DFT results

According to transition-state theory on r2SCAN+rVV10, the reaction O-H* + Hf(NEtMe)4 → O-Hf(NEtMe)3* + HNEtMe (Hf(NEtMe)4 = tetrakis(ethylmethylamido)hafnium) at a full inhibitor layer of trimethoxy(propyl)silane (bound by Si(nPr)(OMe)3 + H* → SiC5H13O2* + CH4O; 2.5 per nm²), less one molecule per cell, on a-HfO2 slab with 6.7 surface OH per nm² (supercell area 1.19 nm², p_gas = 10 Pa) (remark: not checked against measurements; crowded by its periodic images; one patch of a glass that a learned potential made; with estimated vibrations) has a log10 of the net rate per site in s⁻¹, ignoring competing reactions (150 °C) of -10.4, a log10 of the net rate per site in s⁻¹, ignoring competing reactions (250 °C) of -9.6 and a log10 of the net rate per site in s⁻¹, ignoring competing reactions (350 °C) of -9.1.
At the transition-state theory on r2SCAN+rVV10 level, the reaction Ru(C6H6)(chd) → Ru(chd)* + C6H6* (Ru(C6H6)(chd) = (benzene)(1,3-cyclohexadiene)ruthenium) at a full inhibitor layer of acetic acid (bound by AcOH → C2H3O2* + ½ H2; 7.6 per nm²) on clean Ru(0001) (supercell area 1.57 nm², p_gas = 10 Pa) (remark: not checked against measurements; a structure isn't fully relaxed; a surface atom is drawn up, over an unknown barrier; from a constrained structure, not a true saddle; the final products' energy is unknown; the top may be a constrained point on the way into the layer; with estimated vibrations) shows a log10 of the net rate per site in s⁻¹, ignoring competing reactions (150 °C) of -68.4, a log10 of the net rate per site in s⁻¹, ignoring competing reactions (250 °C) of -55.6 and a log10 of the net rate per site in s⁻¹, ignoring competing reactions (350 °C) of -46.8.
At the transition-state theory on rev-vdW-DF2//r2SCAN+rVV10 level, the reaction [C4H10O3Si]H* + RuO4 → [C4H10O3Si]ORuO2(OH)* at a full inhibitor layer of butyltrihydroxysilane (bound by Si(nBu)(OH)3 + NH2* → SiC4H11O3* + NH3; 3.4 per nm²) on amorphous Si3N4 with 4.3×10¹⁴ cm⁻² NH2 and 4.3×10¹⁴ cm⁻² NH (supercell area 1.16 nm², p_gas = 10 Pa) (remark: not checked against measurements; its edge-sharing tetrahedra may be unusually reactive; one patch of a glass that a learned potential made; the slab has a lower form; with estimated vibrations) shows a log10 of the net rate per site in s⁻¹, ignoring competing reactions (150 °C) of -5.1, a log10 of the net rate per site in s⁻¹, ignoring competing reactions (250 °C) of -4.0 and a log10 of the net rate per site in s⁻¹, ignoring competing reactions (350 °C) of -4.5.
At the transition-state theory on optB88-vdW//r2SCAN+rVV10 level, the reaction Ru(cymene)(chd) → Ru(cymene)* + chd (Ru(cymene)(chd) = (1,3-cyclohexadiene)(p-cymene)ruthenium) on methylated amorphous SiO2 (a model of SiOCH), with 2.8 Si-CH3 and 1.4 OH per nm² (1.45 nm² cell, gas at 10 Pa) (remark: r2SCAN+rVV10 missed its lab check on sticking probabilities; a higher saddle may lie on the way; a lower path may exist; an upper limit; one patch of a glass that a learned potential made; the slab may have a lower form; with estimated vibrations) shows a log10 of the net rate per site in s⁻¹, ignoring competing reactions (150 °C) of -31.1, a log10 of the net rate per site in s⁻¹, ignoring competing reactions (250 °C) of -25.6, a log10 of the net rate per site in s⁻¹, ignoring competing reactions (350 °C) of -21.9 and a log10 of the net rate per site in s⁻¹, ignoring competing reactions (450 °C) of -19.3.
According to transition-state theory on HSE06-D3(BJ)//r2SCAN+rVV10, the reaction O-H* + HfCl4 → O-HfCl3* + HCl on amorphous TiO2 with 4.1 OH per nm² (1.46 nm² cell, gas at 10 Pa) (remark: r2SCAN+rVV10 missed its lab check on sticking probabilities; one patch of a glass that a learned potential made; with estimated vibrations) has a log10 of the net rate per site in s⁻¹, ignoring competing reactions (150 °C) of 4.1, a log10 of the net rate per site in s⁻¹, ignoring competing reactions (250 °C) of 4.1, a log10 of the net rate per site in s⁻¹, ignoring competing reactions (350 °C) of 4.1 and a log10 of the net rate per site in s⁻¹, ignoring competing reactions (450 °C) of 4.0.
According to transition-state theory on r2SCAN+rVV10, the reaction AlMe2(OiPr) → AlC4H10O* + CH3* (AlMe2(OiPr) = isopropoxodimethylaluminium) at a full inhibitor layer of acetic acid (bound by AcOH → C2H3O2* + ½ H2; 7.4 per nm²) on clean W(110) (supercell area 1.48 nm², p_gas = 10 Pa) (remark: not checked against measurements; from a constrained structure, not a true saddle; the final products' energy is unknown; with estimated vibrations) has a log10 of the net rate per site in s⁻¹, ignoring competing reactions (150 °C) of -75.5, a log10 of the net rate per site in s⁻¹, ignoring competing reactions (250 °C) of -59.6 and a log10 of the net rate per site in s⁻¹, ignoring competing reactions (350 °C) of -50.5.
According to transition-state theory on optB88-vdW//r2SCAN+rVV10, the reaction O-H* + GeCl4 → O-GeCl3* + HCl on a-Al2O3 slab with 7.2 surface OH per nm² (supercell area 1.11 nm², p_gas = 10 Pa) (remark: r2SCAN+rVV10 missed its lab check on sticking probabilities; includes a surface proton's move; one patch of a glass that a learned potential made; the slab has a lower form) has a log10 of the net rate per site in s⁻¹, ignoring competing reactions (150 °C) of 4.2, a log10 of the net rate per site in s⁻¹, ignoring competing reactions (250 °C) of 4.2, a log10 of the net rate per site in s⁻¹, ignoring competing reactions (350 °C) of 4.0 and a log10 of the net rate per site in s⁻¹, ignoring competing reactions (450 °C) of 3.7.
According to transition-state theory on rev-vdW-DF2//r2SCAN+rVV10, the reaction [C2H2O2]H* + RuO4 → [C2H2O2]ORuO2(OH)* at a full inhibitor layer of acetic acid (bound by AcOH → C2H3O2* + ½ H2; 6.7 per nm²) on bare Cu(111) (1.48 nm² cell, gas at 10 Pa) (remark: not checked against measurements; from a constrained structure, not a true saddle; the adsorbed precursor is ionized, so this holds only at about one per cell; the product can fall back, so it assumes a further step that takes 1 s; with estimated vibrations) has a log10 of the net rate per site in s⁻¹, ignoring competing reactions (150 °C) of -4.4, a log10 of the net rate per site in s⁻¹, ignoring competing reactions (250 °C) of -6.0 and a log10 of the net rate per site in s⁻¹, ignoring competing reactions (350 °C) of -7.1.
At the transition-state theory on optB88-vdW//r2SCAN+rVV10 level, the reaction Si-H* + SiH4 → Si-SiH3* + H2 on Si(100)-(2×1), with one H on each dimer atom (1.18 nm² cell, gas at 10 Pa) (remark: r2SCAN+rVV10 missed its lab check on sticking probabilities; with estimated vibrations) shows a log10 of the net rate per site in s⁻¹, ignoring competing reactions (150 °C) of -25.3, a log10 of the net rate per site in s⁻¹, ignoring competing reactions (250 °C) of -20.1, a log10 of the net rate per site in s⁻¹, ignoring competing reactions (350 °C) of -16.5 and a log10 of the net rate per site in s⁻¹, ignoring competing reactions (450 °C) of -13.9.
At the transition-state theory on optB88-vdW//r2SCAN+rVV10 level, the reaction [C6H15O3Si]* + Hf(NMe2)4 → NMe2* + [C6H15O3Si]Hf(NMe2)3* (Hf(NMe2)4 = tetrakis(dimethylamido)hafnium) at a full inhibitor layer of trimethoxy(propyl)silane (bound by Si(nPr)(OMe)3 → SiC6H15O3* + ½ H2; 1.8 per nm²) on clean Pt(111) (supercell area 1.67 nm², p_gas = 10 Pa) (remark: not checked against measurements; an unconfirmed saddle; the product can fall back, so it assumes a further step that takes 1 s; with estimated vibrations) shows a log10 of the net rate per site in s⁻¹, ignoring competing reactions (150 °C) of -13.9, a log10 of the net rate per site in s⁻¹, ignoring competing reactions (250 °C) of -14.7 and a log10 of the net rate per site in s⁻¹, ignoring competing reactions (350 °C) of -15.3.
At the transition-state theory on rev-vdW-DF2//r2SCAN+rVV10 level, the reaction MoCl5 → MoCl4* + Cl* at a full inhibitor layer of acetone (bound by acetone → C3H5O* + ½ H2; 4.6 per nm²), less one molecule per cell, on clean Mo(110) (supercell area 1.54 nm², p_gas = 10 Pa) (remark: not checked against measurements; from a constrained structure, not a true saddle; other bonds change too; the inhibitors move aside, over an unknown barrier; the product can fall back, so it assumes a further step that takes 1 s; with estimated vibrations) shows a log10 of the net rate per site in s⁻¹, ignoring competing reactions (250 °C) of -5.1, a log10 of the net rate per site in s⁻¹, ignoring competing reactions (400 °C) of -4.0 and a log10 of the net rate per site in s⁻¹, ignoring competing reactions (550 °C) of -3.2.